DFT results

With r2SCAN, we obtain for the (101) surface of LaPd4Sn2 (I4/mcm) (11.7 Å film) a mean distance to the closest neighbouring atom of 2.697 Å, a z_max − z_min of the slab's atomic positions of 10.97 Å and a shortest nearest-neighbor distance of 2.610 Å.

With PBEsol, we obtain for a (100) film of Mn2Ga5 (about 9 Å thick, with Al for the outermost Ga) a mean distance to the closest neighbouring atom of 2.546 Å, an out-of-plane distance between the outermost atoms of 8.117 Å and a first-neighbor distance from a substitutional site to the film's host atoms of 2.514 Å.

With PBEsol, we obtain for the (11-20) surface of TaCrB4 (P6/mmm) (6.1 Å film) a mean distance to the closest neighbouring atom of 1.918 Å, a z_max − z_min of the slab's atomic positions of 4.573 Å and a shortest nearest-neighbor distance of 1.727 Å.

Calculations on the Ti4CoBi2(101) surface (I4/mcm) (t_film = 6.5 Å) with PBEsol yield a mean distance to the closest neighbouring atom of 2.472 Å, a z_max − z_min of the slab's atomic positions of 5.721 Å and a shortest nearest-neighbor distance of 2.181 Å.

With r2SCAN, we obtain for the Ti2NbB4(010) surface (Immm) (t_film = 8.1 Å) a mean distance to the closest neighbouring atom of 2.009 Å, a z_max − z_min of the slab's atomic positions of 6.564 Å and a shortest nearest-neighbor distance of 1.768 Å.

With r2SCAN, we obtain for the Y2Sc2CSn2(001) surface (I4/mmm) (t_film = 15.5 Å) a mean distance to the closest neighbouring atom of 2.571 Å, a z_max − z_min of the slab's atomic positions of 12.72 Å and a shortest nearest-neighbor distance of 2.267 Å.

With PBEsol, we obtain for a (100)-oriented slab of HfPt2Cu (t_film ≈ 8 Å, surface ∥ parent {110}_tet, Li replacing the outermost Cu) a mean distance to the closest neighbouring atom of 2.742 Å, an out-of-plane distance between the outermost atoms of 7.400 Å and a first-neighbor distance from a substitutional site to the film's host atoms of 2.953 Å.

With r2SCAN, we obtain for the (001) surface of Pd6Cu2Ge (C2/m) (15.4 Å film) a mean distance to the closest neighbouring atom of 2.505 Å, a z_max − z_min of the slab's atomic positions of 14.58 Å and a shortest nearest-neighbor distance of 2.409 Å.

With r2SCAN, we obtain for the NbWMo4(010) surface (Cmm2) (t_film = 4.5 Å) a mean distance to the closest neighbouring atom of 2.549 Å, a z_max − z_min of the slab's atomic positions of 2.455 Å and a shortest nearest-neighbor distance of 2.473 Å.

Calculations on the CeAgGe(11-20) surface (P63mc) (t_film = 6.7 Å) with PBEsol yield a mean distance to the closest neighbouring atom of 2.777 Å, a z_max − z_min of the slab's atomic positions of 4.732 Å and a shortest nearest-neighbor distance of 2.607 Å.

Calculations on the HfZrNb2N4(11-20) surface (P3m1) (t_film = 6.1 Å) with r2SCAN yield a mean distance to the closest neighbouring atom of 2.100 Å, a z_max − z_min of the slab's atomic positions of 4.680 Å and a shortest nearest-neighbor distance of 1.994 Å.

With PBEsol, we obtain for the Mn2Fe2Co(10-11) surface (R-3m) (t_film = 6.3 Å) (remark: doubtful) a mean distance to the closest neighbouring atom of 2.372 Å, a z_max − z_min of the slab's atomic positions of 5.863 Å and a shortest nearest-neighbor distance of 2.348 Å.

With r2SCAN, we obtain for the YScCTe(11-20) surface (P63mc) (t_film = 9.2 Å) a mean distance to the closest neighbouring atom of 2.421 Å, a z_max − z_min of the slab's atomic positions of 8.900 Å and a shortest nearest-neighbor distance of 2.144 Å.

With HSE06, we obtain for the CaAg2GeF8(010) surface (Cmmm) (t_film = 7.6 Å) a mean distance to the closest neighbouring atom of 1.984 Å, a z_max − z_min of the slab's atomic positions of 6.553 Å and a shortest nearest-neighbor distance of 1.799 Å.

Calculations on a (10-10)-oriented slab of Li3YAs2 (around 11 Å in thickness, indices relative to the ordered structure's axes, outermost Li exchanged for Na) with PBEsol yield a mean distance to the closest neighbouring atom of 2.637 Å, an out-of-plane distance between the outermost atoms of 11.17 Å and a first-neighbor distance from a substitutional site to the film's host atoms of 2.940 Å.

Calculations on the (001) surface of V (Pm-3n) (11.2 Å film) with r2SCAN yield a mean distance to the closest neighbouring atom of 2.408 Å, a z_max − z_min of the slab's atomic positions of 9.720 Å and a shortest nearest-neighbor distance of 2.220 Å.